First-principles data

r2SCAN meta-GGA gives ErLu2Fe9 (R-3m) a cell volume per atom of 15.1 Å3/atom.
r2SCAN meta-GGA gives the (310) surface of antiperovskite Ni3CdC (Pm-3m) (no spin) an E_vac − E_F of 4.67 eV.
r2SCAN+rVV10 gives Cu2ZnSnTe3S (Cm) a crystallographic density D_x of 5.84 g/cc, an energy above the lowest-energy combination of other phases of 62 meV/atom and a cohesive energy of 3.31 eV atom⁻¹.
r2SCAN meta-GGA gives BaSn3O4 (P-62c) a crystallographic density D_x of 5.93 g/cc, an energy above the lowest-energy combination of other phases of 33 meV/atom and a cohesive energy of 4.75 eV atom⁻¹.
r2SCAN+rVV10 predicts that ordered In0.125Ga0.875N (Cm) has a crystallographic density D_x of 6.30 g/cc, an energy above the lowest-energy combination of other phases of 29 meV/atom and a cohesive energy of 4.50 eV atom⁻¹.
r2SCAN meta-GGA gives MnRh6Zn5 (Cmmm) a shear modulus of 84 GPa and a modulus of elasticity in tension of 221 GPa.
r2SCAN meta-GGA gives Ho3ONSe2 (C2/m) a shear modulus of 48 GPa and a modulus of elasticity in tension of 121 GPa.
HSE06 hybrid DFT predicts that the neutral oxygen vacancy (V_O) in CaLaGa3O7 (Cmm2) (O-rich) has an E_form of 3.88 eV.
r2SCAN meta-GGA predicts that Sc3Ni6Sn5 (Immm) has a magnetic moment per atom of 0.00 μB/atom.
r2SCAN+rVV10 predicts that Mn3FeGe2 (Amm2) has a theoretical electronic band gap of 0.00 eV.
HSE06 hybrid DFT gives Ca4SiN4 (P21/c) a theoretical direct gap E_g^dir of 2.46 eV.
r2SCAN meta-GGA predicts that the (20-1) face of BiCd4O(BO3)3 (Cm) has a CBM depth below vacuum (semi-local functional) of 3.10 eV and a semilocal IP of 5.83 eV.